First-principles data

[PBEsol ΔSCF on r2SCAN+rVV10 geometries] bare (110) surface of rutile TiO2, Cl atom (in Cl3Si; bonded to Si; Cl-Si 2.05 Å; one of 2 alike) of the adsorbed product of the step Si2Cl6 → SiCl3* + SiCl3* (SiCl3 = trichlorosilyl), adsorption density 0.87 nm⁻² (remark: not checked against measurements; the product may have lower forms): core-level Cl 2p3/2 binding-energy shift (relative to Cl bonded to Si in gaseous Si2Cl6) = -2.06 eV
[RPBE ΔSCF on r2SCAN+rVV10 geometries] NiSi(010) (clean surface, Pnma indexing, b = shortest axis), Cl atom (in Cl3Nb; bonded to Nb, and to Si of the surface; Cl-Nb 2.91 Å, Cl-surface Si 2.13 Å) of reacted NbCl5 (split into Cl3Nb (on Ni and Si), Cl (on Si) and Cl (on Ni and Si)), adsorption density 0.89 nm⁻² (remark: not checked against measurements; the thin slab distorts; the surface is metastable, as it has a lower form; other products may be lower): core-level Cl 2p3/2 binding-energy shift (relative to Cl bonded to Nb in gaseous NbCl5, a mean over 5 such atoms, after adding the adsorbate-free surface's work function) = -2.61 eV
[HSE06 ΔSCF on r2SCAN+rVV10 geometries] F-terminated m-HfO2(-111) (18.3 F nm⁻²), Cl atom (bonded to Zr; one of 3 alike) of intact adsorbed ZrCl4, adsorption density 0.76 nm⁻² (remark: not checked against measurements; the surface is metastable, as it has a lower form; partly dissociated, with a bond stretched by over 18%): core-level Cl 2p3/2 binding-energy shift (relative to Cl bonded to Zr in gaseous ZrCl4) = -1.33 eV
[r2SCAN ΔSCF on r2SCAN+rVV10 geometries] bare Ir(111) slab, Cl atom (in Cl3W; bonded to W) of the adsorbed product of the step WCl4* → WCl3* + Cl* (earlier: WCl5 dissociates at its bond to Cl), adsorption density 0.98 nm⁻² (remark: not checked against measurements; the product may have lower forms; a charge-transfer final state, so the main line may lie higher): core-level Cl 2p3/2 binding-energy shift (relative to Cl bonded to H in gaseous HCl, after adding the adsorbate-free surface's work function) = -4.11 eV, final-state (screening) part of the Cl 2p3/2 shift (relative to Cl bonded to H in gaseous HCl, after adding the adsorbate-free surface's work function) = -3.72 eV
[RPBE ΔSCF on r2SCAN+rVV10 geometries] adsorbate-free CoSi2(111) cut to expose an intact Si-Co-Si sandwich layer, Cl atom (bonded to Al, and to Si of the surface; one of 2 alike) of intact adsorbed AlMeCl2, adsorption density 0.91 nm⁻² (remark: not checked against measurements; at best metastable, as a reacted form is lower): core-level Cl 2p3/2 binding-energy shift (relative to Cl bonded to Al in gaseous AlMeCl2, after adding the adsorbate-free surface's work function) = -1.73 eV
[HSE06 ΔSCF on r2SCAN+rVV10 geometries] GaN(10-10), with one F on each top Ga and one H on each top N, Cl atom (in Cl4Hf; bonded to Hf; accepting an H bond from N; one of 3 alike) of reacted HfCl4 (turned into Cl4FHf (with F from the slab, on F and Ga)), coverage 1.01 per nm² (remark: not checked against measurements; other products may be lower): core-level Cl 2p3/2 binding-energy shift (relative to Cl bonded to Hf in gaseous HfCl4) = -1.84 eV
[HSE06 ΔSCF on r2SCAN+rVV10 geometries] adsorbate-free β-Ga2O3(010), Cl atom (in BCl2; bonded to B) of reacted BCl3 (split into BCl2 (on Ga and O) and Cl (on Ga)), adsorption density 0.73 nm⁻² (remark: not checked against measurements; the surface is metastable, as it has a lower form; other products may be lower): core-level Cl 2p3/2 binding-energy shift (relative to Cl bonded to B in gaseous BCl3) = -1.60 eV